Simulation summary

low-cristobalite SiO2(101) carrying 4.9 single (Q³) SiOH groups per 100 Å², reaction O-Al(iBu)2* + H2O → O-Al(iBu)(OH)* + isobutane (co-reactant's ligand exchange; following O-H* + Al(iBu)3 → O-Al(iBu)2* + isobutane; the grafted Al is bonded to one O and one OH of the surface), 1.63 nm² cell / r2SCAN+rVV10 / zero-point correction to the activation barrier (from the adsorbed state): -0.13 eV / zero-point correction to the transition-state energy (relative to the separated reactants): -0.02 eV / zero-point correction to the reaction energy (from the separated reactants to the separated products): 0.10 eV